hydroxylated monoclinic ZrO2 (-111) facet with 4.5 μ-OH groups per nm², surface Zr atom (bonded to 6 O, and to Br of the adsorbate; 1.5 Å below the adsorbate-free surface's top heavy atom; one of 2 alike) beside intact adsorbed HfBr4, adsorbed at an areal density of 0.75/nm²
functional: r2SCAN on r2SCAN+rVV10 geometries
remark: a bond of the surface opens
Bader charge of Zr (ground state): 2.62 e
Bader charge of Zr (with the core hole, counting its charge): 2.65 e
range of the initial-state Zr 3d5/2 shifts over the like atoms (highest less lowest): 0.07 eV